DFT (r2SCAN) run on Nb3Rh (Pm-3n), +2% biaxial strain in the (111) plane, other dimensions held finished: wavenumber of the lowest-lying optical phonon at the Brillouin zone centre (negative if imaginary) = 101.7 1/cm
DFT (PBEsol) run on γ-Mg2SiO4, +3% biaxial strain in the (110) plane finished: static dielectric constant ε0 = 9; vs lab value: unstrained Mg2SiO4 (forsterite, Pnma): static permittivity = 6.2 (at 1 MHz)
rSCAN run on α-Sn (Fd-3m), +1.6% uniaxial strain along [001] finished: calculated electronic band gap = 0.0 eV; vs lab value: unstrained Sn (α (gray tin), Fd-3m): band gap = 0.0 eV (zero-gap)
r2SCAN+rVV10 run on Pt2AgAu5 (I4/mmm) finished: electronic density of states near the Fermi level (within about 0.4 eV) = 0.400 states/eV per atom
hybrid DFT (HSE06) run on Ba3Au2Zn2As4 (P-3m1) finished: formation energy per atom = -0.9 eV per atom
PBEsol+DMFT run on PdAu5 (Cmmm) finished: largest persistent d-electron local moment in the paramagnet = 0.015 μ_B, max. instantaneous d moment = 0.615 μ_B, QP mass enhancement = 1.007
DFT (PBEsol) run on LuAlSi (I41md) finished: atomic volume = 19 Å³/atom
r2SCAN+D3(BJ)+SOC run on CaZnGa2 (R-3m) finished: formation energy per atom = -0.4 eV per atom
hybrid DFT (HSE06) run on WNi3 (I4/mmm) finished: atomic volume = 11 Å³/atom
HISS run on Y6Ge3SeS2 (C2/m) finished: atomic volume = 24 Å³/atom
QSGW run on BiPO4 (Cmcm) finished: calculated Eg^dir = 6.894 eV
DFT (PBEsol) run on Sn2PbSi5 (P-42m), -2.25% uniaxial strain along [001], other dimensions held finished: calculated electronic band gap = 0.0 eV